Simulation summary

Calculations on the initial uptake of WCl5 after the inhibitor (dimethylamino)trimethylsilane (100 Pa; a full layer wherever it stays) on bare tungsten(110) versus amorphous SiO2, OH coverage 4.1 nm⁻² (precursor at 10 Pa) with transition-state theory on optB88-vdW//r2SCAN+rVV10 (no better than guessing on published processes) (remark: r2SCAN+rVV10 missed its lab check on sticking probabilities; first steps on ideal surfaces, not a film's selectivity; one patch of a glass that a learned potential made; the slab has a lower form; this approach missed its lab check on selectivity; uptake on W(110) may be too high) yield a log10 of the uptake rate on W(110) over that on SiO2 (250 °C) of 16.3.